HISS gives tetragonal WNiCu2 intermetallic (P4mm, no. 99) a lowest optical phonon at the zone centre (negative if imaginary) of 117.2 cm⁻¹.
DFT-PBEsol gives PbSnSeS (Pmm2) a formation energy of -0.5 eV per atom.
MACE-MPA-0 (machine-learned potential) gives Sc5Nb2O12 (C2/m) (on the lattice of La5Nb2O12) a lowest optical phonon at the zone centre (negative if imaginary) of -127.4 cm⁻¹.
DFT-PBEsol predicts that orthorhombic Au2As (gold arsenide) (Immm, no. 71) has a density of 13.46 g/cm³, a mean distance to the nearest neighbour of 2.674 Å, a lattice constant a of 3.762 Å, a lattice constant b of 4.484 Å, a lattice constant c of 6.858 Å and a mean distance from the Au site to its 9 nearest neighbours of 2.844 Å.